{"formula": "Ga₂O₃ (amorphous)", "case": "O atom (bonded to 3 Ga at 1.81 to 2.19 Å), quenched sample no. 6, free of defects", "xc": "r²SCAN", "remark": "such values missed their lab check; a learned potential made the glass", "¹⁷O quadrupolar coupling constant C_Q [MHz]": 5.63, "asymmetry parameter η of the electric field gradient tensor": 0.47}
{"formula": "amorphous In-Ga-Zn oxide (In:Ga:Zn = 5:1:3)", "case": "O atom (bonded to 3 In and 1 Ga at 1.87 to 2.47 Å), defect-free, quenched sample 6", "xc": "r²SCAN", "remark": "such values missed their lab check; a learned potential made the glass", "¹⁷O quadrupolar coupling constant C_Q [MHz]": -2.65, "asymmetry parameter η of the electric field gradient tensor": 0.57}